Simulation summary

* m-HfO2, hafnium-site tin paired with hafnium-site magnesium, charge -1, spin 1/2, about C1 symmetry, nucleus: O with 2 Hf at 1.97 to 2.06 Å and 1 Mg at 2.01 Å, 2.77 Å from the atom with the most spin: r²SCAN on HSE06 geometries (remark: this charge is never the stable one; in a test radical the isotropic part was over 25% off the all-electron value) ¹⁷O hyperfine coupling (Axx + Ayy + Azz)/3 -6.35 MHz, ¹⁷O anisotropic HFCC A_aniso (A∥ = A_iso + 2A_aniso) -5.50 MHz
* monoclinic ZrO2 (P21/c), zirconium-site tantalum paired with zirconium-site gallium, charge -1, spin 1/2, about C1 symmetry, nucleus: O with 1 Ta at 2.02 Å and 2 Zr at 2.11 to 2.15 Å, 2.02 Å from the atom with the most spin: PBEsol on HSE06 geometries ¹⁷O hyperfine coupling (Axx + Ayy + Azz)/3 2.74 MHz, ¹⁷O anisotropic HFCC A_aniso (A∥ = A_iso + 2A_aniso) -2.22 MHz, CQ(¹⁷O) -1.36 MHz, local spin population from Voronoi analysis 0.022 electrons
* hafnon (HfSiO4), hafnium-site vanadium, charge 0, spin 1/2, about D2d symmetry, nucleus: O with 1 Si at 1.63 Å and 2 Hf at 2.12 to 2.26 Å, 4.33 Å from the atom with the most spin, mean of 8 alike: hybrid DFT (HSE06) ¹⁷O hyperfine coupling (Axx + Ayy + Azz)/3 -0.21 MHz, ¹⁷O anisotropic HFCC A_aniso (A∥ = A_iso + 2A_aniso) -0.19 MHz, local spin population from Voronoi analysis 0.000 electrons
* α-Al2O3 (R-3c), Ca on Al's site next to Hf on Al's site, charge -1, spin 1/2, about C3 symmetry, nucleus: O with 4 Al at 1.86 to 1.98 Å, 3.41 Å from the atom with the most spin, mean of 3 alike: DD-PBE0 on HSE06 geometries ¹⁷O hyperfine coupling (Axx + Ayy + Azz)/3 -7.77 MHz, ¹⁷O anisotropic HFCC A_aniso (A∥ = A_iso + 2A_aniso) -0.92 MHz, CQ(¹⁷O) 2.26 MHz, local spin population from Voronoi analysis 0.016 electrons
* periclase (MgO), magnesium-site zinc, charge +1, spin 1/2, about D2h symmetry, nucleus: O with 1 Zn at 2.07 Å and 5 Mg at 2.11 to 2.16 Å, 2.9 Å from the atom with the most spin, mean of 2 alike: hybrid DFT (HSE06) ¹⁷O hyperfine coupling (Axx + Ayy + Azz)/3 -13.7 MHz, ¹⁷O anisotropic HFCC A_aniso (A∥ = A_iso + 2A_aniso) -21.8 MHz, CQ(¹⁷O) -4.15 MHz, nuclear quadrupole coupling asymmetry η 0.02, local spin population from Voronoi analysis 0.131 electrons, Ns↑ − Ns↓ in the atom's PAW sphere 0.003 electrons